Computed values

Crystal  Symmetry  Case  Method  Remark  Result
zinc-blende Ge₀.₅Si₀.₅  -  K(Si) defect  DD-RSH-CAM  not converged with the cell's size  transition level above valence band (+1/0) 0.36 eV; transition level below conduction band (+1/0) 0.65 eV; transition level above valence band (0/-1) 0.68 eV; transition level below conduction band (0/-1) 0.32 eV
4H-silicon carbide  -  Tiᵢ defect, overall spin moment 1 μB when the defect charge is +3, 2 μB when it is +2  HISS  this method missed its lab check  transition level above valence band (+3/+2) 0.90 eV; transition level below conduction band (+3/+2) 2.78 eV
cubic InAs  F4̄3m  bromine dopant on an arsenic site  DD-RSH-CAM + a hydrogenic model with r2SCAN's band mass  spin-orbit coupling matters here, and is left out; this method missed its lab check  transition level above valence band (+2/+1) 0.52 eV; transition level below conduction band (+2/+1) 0.01 eV; transition level above valence band (+1/0) 0.53 eV; transition level below conduction band (+1/0) 0.00 eV
ferroelectric lithium tantalate  R3c, #161  C(Ta) defect  DD-RSH-CAM  this method missed its lab check  transition level above valence band (+3/-1) 2.61 eV; transition level below conduction band (+3/-1) 4.01 eV
magnesium aluminum oxide spinel  Fd3̄m, #227  Crᵢ defect  r2SCAN with HSE06 band edges  a lower state may be missing; less sure for a partly filled d or f shell; an unsure finite-size correction; the carriers may be the host's own; a charge may not be stable; the host's gap may be too narrow  transition level above valence band (+4/+3) 0.48 eV; transition level below conduction band (+4/+3) 6.70 eV
Mo-site Nb in free-standing MoSi₂N₄ single layer  -  -  r2SCAN+rVV10  such values missed their lab check  transition level above valence band (0/-1) 0.46 eV; transition level below conduction band (0/-1) 1.45 eV; transition level relative to the vacuum level (0/-1) -5.02 eV
hexagonal molybdenum ditelluride  -  Al(Mo) defect  HSE06  not converged with the cell's size; not checked against measurements  transition level above valence band (+1/0) 0.16 eV; transition level below conduction band (+1/0) 1.05 eV
beta-silicon nitride  -  Se(N) defect, on N bonded to 3 Si at 1.73 Å on average, magnetization 1 μB per cell at charge 0 and 0 μB per cell at charge -1  HSE06  one charge is never the lowest (negative U)  transition level above valence band (0/-1) 3.56 eV; transition level below conduction band (0/-1) 2.20 eV